DFT results

Task: estimate the r²SCAN result for Ca2 Ge4 Mg1 Pd3 in No. 115.
Answer: unscreened plasma energy of free electrons 5.20 eV, least unscreened plasma energy over polarisations 4.26 eV, lowest plasmon 13.64 eV, plasmonic quality −ε1/ε2 at 633 nm 1.3, sunlight absorbed by an opaque piece 33 % and daylight through a 10 nm film 49 %

Task: estimate the r²SCAN result for B4 Ca1 Rh4 in No. 86.
Answer: unscreened plasma energy of free electrons 3.14 eV, least unscreened plasma energy over polarisations 1.91 eV, lowest plasmon 20.21 eV, sunlight absorbed by an opaque piece 50 %, daylight through a 10 nm film 23 % and width of hyperbolic range 0.09 eV

Task: estimate the r²SCAN result for EuZrSe3 in Pnma.
Answer: unscreened plasma energy of free electrons 0.49 eV, least unscreened plasma energy over polarisations 0.14 eV, lowest plasmon 17.11 eV, sunlight absorbed by an opaque piece 70 %, daylight through a 10 nm film 54 % and width of hyperbolic range 0.00 eV

Task: estimate the r²SCAN result for Ge1 Ir4 La2 Sb3 in No. 115.
Answer: unscreened plasma energy of free electrons 3.51 eV, least unscreened plasma energy over polarisations 2.28 eV, lowest plasmon 16.30 eV, sunlight absorbed by an opaque piece 50 %, daylight through a 10 nm film 33 % and width of hyperbolic range 0.00 eV